Simulation summary

crystal  space group  system  theory  remark  displacement d_max of the most displaced host atom [Å]
BaMg4La  F-43m  neutral La interstitial, 24-atom cell  PBEsol  -  1.341
Ti3Ag  P63/mmc, No. 194  neutral Ti self-interstitial, 24-atom simulation cell  PBEsol  -  1.865
L12 PdAu3  -  neutral Pd self-interstitial, 32-atom simulation cell  PBE  -  1.852
CsBi  P21/c, No. 14  neutral Cs self-interstitial, 32-atom simulation cell  PBE  -  1.363
Sb2SSeI2  Pmn21  neutral H interstitial, 24-atom cell  PBE+D3(BJ)  -  0.284
Sb2SeTe2  P1, No. 1  neutral Se self-interstitial, 30-atom simulation cell  PBE  -  1.043
SiGeO4  P1  neutral O vacancy (site 8 of 8), 24-atom cell  PBEsol  doubtful  0.708
TiP2S6  Fdd2, No. 43  neutral antisite P on the S sublattice (site 2 of 3), 36-atom simulation cell  PBEsol  -  0.142
α-cristobalite GeO2  P41212, No. 92  neutral H interstitial, 24-atom simulation cell  PBE  -  0.354
Re2AlB2  Cmmm, No. 65  neutral B vacancy, 25-atom simulation cell  r²SCAN  -  0.110
ordered Zr0.5Ti0.5S2  P-3m1, No. 164  neutral H interstitial, 24-atom simulation cell  PBE+D3(BJ)  -  0.117
HfWN2  P-6m2, No. 187  neutral O interstitial, 36-atom simulation cell  PBE  -  2.071
Ga2AlN3  Cm  neutral Al interstitial, 36-atom cell  PBEsol  -  1.171
Mo2SSe3  P3m1  neutral S interstitial, 24-atom cell  rev-vdW-DF2  -  1.486
trigonal Te  -  neutral O interstitial, 27-atom simulation cell  rev-vdW-DF2  -  0.422
gamma-CuI  F-43m, No. 216  neutral F interstitial, 32-atom simulation cell  PBEsol  -  0.267
normal spinel CoGa2O4  -  neutral Li interstitial, 28-atom simulation cell  PBE  -  1.382
bcc W  -  neutral W self-interstitial, 32-atom simulation cell  PBEsol  -  0.544
Ga4C  R-3m  neutral Li interstitial, 30-atom cell  PBE  -  0.163
NaInSe2  R-3m  neutral H interstitial, 28-atom cell  PBEsol  -  0.356
Ge3C2S2  P3  neutral Ge vacancy (3-fold site), 28-atom cell  PBEsol  doubtful: the cells may differ in a second way, such as a distortion that only some of them made, so their differences needn't come from the stated change  1.353
ordered In0.5Al0.5As0.5P0.5  P3m1, No. 156  neutral P self-interstitial, 36-atom simulation cell  r²SCAN  -  1.353
ordered CeSn0.5Si0.5O4  I-4m2, No. 119  neutral Cu interstitial, 36-atom simulation cell  PBE  -  0.380
α′-Ag3In  Pm-3m  neutral O interstitial, 32-atom cell  PBE  -  0.249
ordered CaHf0.75Zr0.25S3  Pm, No. 6  neutral S vacancy (site 10 of 12), 40-atom simulation cell  PBEsol  -  0.429
ZrTiInC  P-6m2, No. 187  neutral N interstitial, 32-atom simulation cell  PBEsol  -  0.415
ordered In0.5Ga0.5N  R3m, No. 160  neutral In self-interstitial, 28-atom simulation cell  PBE  -  2.127
HfZrSnS6  P3m1, No. 156  neutral Hf self-interstitial, 36-atom simulation cell  PBE+D3(BJ)  -  2.796
Al3InP4  P-43m  neutral P interstitial, 32-atom cell  PBEsol  -  1.039
Pt2Si3  P63/mmc  neutral Pt interstitial, 30-atom cell  PBEsol  -  0.835
InGaAl2O6  Cm  neutral O interstitial, 30-atom cell  PBEsol  -  0.804
Ti4HgPbC2  P-6m2  neutral Ti interstitial, 32-atom cell  PBEsol  -  0.459